Cs2KVF6 [R-3m], (11-20) surface, ending in 2 F over Cs2KVF2, from the bulk band edges by HSE → electron affinity 2.01 eV
NdAg2Ge2 [I4/mmm], (103) surface, ending in Ag over Ge by r²SCAN → surface formation energy 0.93 J m⁻²